Simulation summary

SiGe5N8 [Pm], -3% biaxial strain in the (010) plane, other dimensions held by PBE+D3(BJ) => harmonic mean of the directional hole effective masses 1.627 mₑ
ordered K₀.₅Na₀.₅BiHf₂O₆ [Pmm2], -1% (100) biaxial strain by DFT (PBEsol) => V/N 13.7 Å³ per atom